Calculated properties

Task: estimate the rev-vdW-DF2 result for adsorbed MoF6 on a bare β-Mo2N (001) surface (molecular adsorbate, areal density 0.69 nm⁻²) (remark: the same calculation in r2SCAN+rVV10 missed its lab check; partly dissociated, with a bond stretched by over 18%; the surface is metastable, as it has a lower form).
Answer: adsorption energy, defined as E(adsorbate/surface) − E(surface) − E(free adsorbate) -3.73 eV

Task: estimate the rev-vdW-DF2 result for PF3 adsorbed on Co(0001) (remark: this method missed its lab check).
Answer: energy of adsorption (negative = exothermic) -1.50 eV and E_f [HF(g)/PH3(g)/H2(g) reference] -2.90 eV

Task: estimate the HSE06-D3//r²SCAN+rVV10 result for AlCl3 adsorbed on fluorinated bixbyite In2O3(111) with 10.1 F per nm² (molecular adsorbate, areal density 0.56 nm⁻²) (remark: not checked against measurements; one of several forms of this termination; counts from the monomer, though the vapour can be largely dimers; a bond of the surface opens).
Answer: adsorption energy, defined as E(adsorbate/surface) − E(surface) − E(free adsorbate) -2.89 eV

Task: estimate the rev-vdW-DF2//r²SCAN+rVV10 result for trisilylamine adsorbed on fluorinated wurtzite ZnO(10-10), with 11.9 F per nm² (coverage 0.75 per nm², intact) (remark: not checked against measurements; the surface is metastable, as it has a lower form; a bond of the surface opens).
Answer: adsorption energy, defined as E(adsorbate/surface) − E(surface) − E(free adsorbate) -0.85 eV

Q: What does RPBE-D3//r²SCAN+rVV10 give for SiMeCl3 adsorbed on β-Si3N4(0001) with 6.0 NH2 and 6.0 NH per nm² (coverage 0.67 per nm², intact) (remark: not checked against measurements)?
A: The adsorption energy, defined as E(adsorbate/surface) − E(surface) − E(free adsorbate) is -0.47 eV.

Task: estimate the rev-vdW-DF2 result for cyclic CH2CH2CH2CH2CH2 adsorbed on Si-terminated TaSi2(10-12) (remark: this method missed its lab check).
Answer: energy of adsorption (negative = exothermic) -0.43 eV and formation energy w.r.t. CH4(g) + H2(g) 3.02 eV

Task: estimate the HSE06-D3//r²SCAN+rVV10 result for Ti(NMe2)4 adsorbed on bare Ge(100), with buckled dimers (p(2×2)) (molecular adsorbate, areal density 0.78 nm⁻²) (remark: the same calculation in r2SCAN+rVV10 missed its lab check).
Answer: adsorption energy, defined as E(adsorbate/surface) − E(surface) − E(free adsorbate) -2.24 eV

Q: What does rev-vdW-DF2 give for Hhfac adsorbed on Rh(211) (Hhfac: hexafluoroacetylacetone (enol)) (remark: this method missed its lab check)?
A: The energy of adsorption (negative = exothermic) is -2.17 eV and the formation energy relative to H2O(g), CH4(g), HF(g) and H2(g) is 7.58 eV.

Task: estimate the ωB97M-V//r²SCAN+rVV10 result for HF adsorbed on 4H-SiC(0001), with one H on each top Si atom (coverage 1.02 per nm², intact) (remark: not checked against measurements).
Answer: adsorption energy, defined as E(adsorbate/surface) − E(surface) − E(free adsorbate) -0.09 eV

Q: What does RPBE-D3//r²SCAN+rVV10 give for NF3 on am-HfO2 with a surface OH concentration of 6.7×10¹⁴ cm⁻² (molecular adsorbate, areal density 0.84 nm⁻²) (remark: not checked against measurements; one small patch, and a learned potential made the glass)?
A: The adsorption energy, defined as E(adsorbate/surface) − E(surface) − E(free adsorbate) is -0.20 eV.

Task: estimate the rev-vdW-DF2//r²SCAN+rVV10 result for RuCpEt(CO)2 adsorbed on hydroxylated monoclinic ZrO2(-111), with 4.5 bridging OH per nm² (coverage 0.75 per nm², intact) (remark: not checked against measurements).
Answer: adsorption energy, defined as E(adsorbate/surface) − E(surface) − E(free adsorbate) -0.75 eV

Task: estimate the RPBE-D3//r²SCAN+rVV10 result for NF3 on bare alpha-Al2O3(0001) (molecular adsorbate, areal density 0.73 nm⁻²) (remark: not checked against measurements; at best metastable, as a reacted form is lower in r2SCAN+rVV10).
Answer: adsorption energy, defined as E(adsorbate/surface) − E(surface) − E(free adsorbate) -0.34 eV

Q: What does ωB97M-V//r²SCAN+rVV10 give for HfI4 on dehydrated amorphous SiO2 with strained, exposed Si and 1.4 free OH/nm² (molecular adsorbate, areal density 0.69 nm⁻²) (remark: the same calculation in r2SCAN+rVV10 missed its lab check; one small patch, and a learned potential made the glass; the surface is metastable, as it has a lower form; at best metastable, as a reacted form is lower in r2SCAN+rVV10)?
A: The adsorption energy, defined as E(adsorbate/surface) − E(surface) − E(free adsorbate) is -1.33 eV.

Task: estimate the optB88-vdW result for SiH2(NMe2)2 adsorbed on bare C54-TiSi2(001) (coverage 0.64 per nm², intact) (remark: not checked against measurements; the thin slab distorts; the surface is metastable, as it has a lower form).
Answer: adsorption energy, defined as E(adsorbate/surface) − E(surface) − E(free adsorbate) -1.98 eV

Q: What does RPBE-D3//r²SCAN+rVV10 give for WCl5/Si(100)-(2×1) with OH and H on opposite ends of each dimer and every OH on the same side of the row (molecular adsorbate, areal density 0.85 nm⁻²) (remark: not checked against measurements)?
A: The adsorption energy, defined as E(adsorbate/surface) − E(surface) − E(free adsorbate) is -1.24 eV.

Q: What does r²SCAN+rVV10 give for a freestanding WSe2 monolayer with adsorbed HfCl4 (molecular adsorbate, areal density 0.66 nm⁻²) (remark: not checked against measurements)?
A: The adsorption energy, defined as E(adsorbate/surface) − E(surface) − E(free adsorbate) is -0.45 eV.

Q: What does rev-vdW-DF2 give for I* on O-precovered, Si-terminated tetragonal MoSi2(112) (14.5 O/nm²) (slab cell with a surface area of 1.24 nm²) (remark: this method missed its lab check on clean surfaces; the surface itself rearranges; the layer has a lower arrangement that the search missed; may include a further rebuilding of the surface)?
A: The energy of adsorption (negative = exothermic) is -2.77 eV and the adsorption energy penalty vs. the clean surface (positive = weaker binding) is -0.05 eV.

Task: estimate the rev-vdW-DF2 result for AsH2(tBu) adsorbed on bare Cu(111) (coverage 1.14 per nm², intact) (remark: the same calculation in r2SCAN+rVV10 missed its lab check).
Answer: adsorption energy, defined as E(adsorbate/surface) − E(surface) − E(free adsorbate) -0.99 eV

Q: What does RPBE//rev-vdW-DF2 give for (CH3)3CNH2 adsorbed on Mo(110) precovered with 3.6 PF3 per nm² (1.12 nm² cell) (remark: the same calculation in rev-vdW-DF2 missed its lab check on clean surfaces)?
A: The energy of adsorption (negative = exothermic) is -0.27 eV and the adsorption energy penalty vs. the clean surface (positive = weaker binding) is 0.09 eV.

Task: estimate the r²SCAN+rVV10 result for acetylacetone (enol) adsorbed on bare CoSi2(111), ending in a Si-Co-Si trilayer (coverage 0.91 per nm², intact) (remark: not checked against measurements).
Answer: adsorption energy, defined as E(adsorbate/surface) − E(surface) − E(free adsorbate) -1.26 eV

Task: estimate the rev-vdW-DF2 result for H2 on an otherwise clean Ru(0001) surface (molecular adsorbate, areal density 0.99 nm⁻²) (remark: the same calculation in r2SCAN+rVV10 missed its lab check; partly dissociated, with a bond stretched by over 18%; at best metastable, as a reacted form is lower in r2SCAN+rVV10).
Answer: adsorption energy, defined as E(adsorbate/surface) − E(surface) − E(free adsorbate) -0.52 eV

Task: estimate the r²SCAN+rVV10 result for WCl5 adsorbed on bare NiSi(010), in the setting Pnma, whose b is the shortest axis (coverage 0.89 per nm², intact) (remark: not checked against measurements; the thin slab distorts; the surface is metastable, as it has a lower form; at best metastable, as a reacted form is lower in r2SCAN+rVV10).
Answer: adsorption energy, defined as E(adsorbate/surface) − E(surface) − E(free adsorbate) -3.72 eV

Q: What does HSE06-D3//r²SCAN+rVV10 give for AlMe2Cl adsorbed on GaAs(110), with one OH on each top Ga and one H on each top As (molecular adsorbate, areal density 0.74 nm⁻²) (remark: not checked against measurements; counts from the monomer, though the vapour can be largely dimers; the surface is metastable, as it has a lower form; at best metastable, as a reacted form is lower in r2SCAN+rVV10)?
A: The adsorption energy, defined as E(adsorbate/surface) − E(surface) − E(free adsorbate) is -2.00 eV.

Task: estimate the r²SCAN+rVV10//rev-vdW-DF2 result for TaI4/Al3Ta(110) (Al-terminated) (remark: the same calculation in rev-vdW-DF2 missed its lab check).
Answer: energy of adsorption (negative = exothermic) -3.49 eV and formation energy w.r.t. Ta(s) + HI(g) + H2(g) -5.85 eV